InSb-I, Co interstitial defect (Coᵢ); DFT-HSE06 (remark: this charge state isn't settled); minimum Co–Sb interatomic distance in charge state +1 2.66 Å
AlGaSb₂ (space group P4̄m2), substitutional Co on the Al site (CoAl), atomically ordered alloy; DD-RSH-CAM (remark: this charge state isn't settled); minimum Co–Sb interatomic distance in charge state -1 2.65 Å; distance of the Co atom from the lattice site, charge -1 0.01 Å